DFT results

Compound	Space group	Case	Theory	Result
TiMn2Rh	P4/mmm	-	r²SCAN	crystal density 7.48 g/cc; energy above the lowest-energy combination of other phases 55 meV atom⁻¹; cohesive energy (E_coh) 4.55 eV/atom; DOS(EF) 0.54 per eV per atom
Hf3WN6	Pcca	-	r²SCAN	crystal density 10.83 g/cc; energy above the lowest-energy combination of other phases 21 meV atom⁻¹; cohesive energy (E_coh) 7.04 eV/atom
BiAgI	#164	-	optB86b-vdW	crystal density 6.64 g/cc; energy above the lowest-energy combination of other phases 155 meV atom⁻¹; DOS(EF) 0.03 per eV per atom
AlMg2AgSe4	#121	-	r2SCAN+rVV10	crystal density 4.12 g/cc; energy above the lowest-energy combination of other phases 10 meV atom⁻¹; cohesive energy (E_coh) 3.75 eV/atom
Zn11Nd	#221	-	r²SCAN	crystal density 7.52 g/cc; energy above the lowest-energy combination of other phases 21 meV atom⁻¹; DOS(EF) 0.23 per eV per atom
Cu2TaSrAs3	#1	-	r²SCAN	crystal density 6.54 g/cc; energy above the lowest-energy combination of other phases 74 meV atom⁻¹; cohesive energy (E_coh) 4.30 eV/atom
Ca4RuO6	R-3c	-	r²SCAN	crystal density 4.25 g/cc; energy above the lowest-energy combination of other phases 15 meV atom⁻¹; cohesive energy (E_coh) 5.56 eV/atom
GeTa2Te6	#2	-	r2SCAN+rVV10	crystal density 7.60 g/cc; energy above the lowest-energy combination of other phases 49 meV atom⁻¹; cohesive energy (E_coh) 4.26 eV/atom; DOS(EF) 0.08 per eV per atom
Pd2SeS	P42/mcm	no spin	r2SCAN+rVV10	crystal density 6.71 g/cc; cohesive energy (E_coh) 4.05 eV/atom; DOS(EF) 0.146 per eV per atom
Cu2RuO5	P-1	-	r²SCAN	crystal density 6.25 g/cc; energy above the lowest-energy combination of other phases 49 meV atom⁻¹; cohesive energy (E_coh) 4.34 eV/atom; DOS(EF) 0.32 per eV per atom
TaScFeO5	#14	-	r2SCAN+U	crystal density 5.80 g/cc; energy above the lowest-energy combination of other phases 16 meV atom⁻¹
CrMgP4O12	#15	-	r2SCAN+U	crystal density 2.99 g/cc; energy above the lowest-energy combination of other phases 35 meV atom⁻¹
Ag4Se	#87	-	r2SCAN+rVV10	crystal density 9.45 g/cc; energy above the lowest-energy combination of other phases 69 meV atom⁻¹; cohesive energy (E_coh) 3.08 eV/atom; DOS(EF) 0.13 per eV per atom
SnGe2Sb	P-3m1	-	r2SCAN+rVV10	crystal density 6.21 g/cc; energy above the lowest-energy combination of other phases 37 meV atom⁻¹; cohesive energy (E_coh) 3.57 eV/atom; DOS(EF) 0.20 per eV per atom
VTi2CN2	#139	-	r²SCAN	crystal density 5.51 g/cc; energy above the lowest-energy combination of other phases 31 meV atom⁻¹; cohesive energy (E_coh) 6.67 eV/atom; DOS(EF) 0.32 per eV per atom
Cu4Ti3Ca3	#65	-	r²SCAN	crystal density 4.09 g/cc; energy above the lowest-energy combination of other phases 56 meV atom⁻¹; cohesive energy (E_coh) 3.64 eV/atom; DOS(EF) 0.72 per eV per atom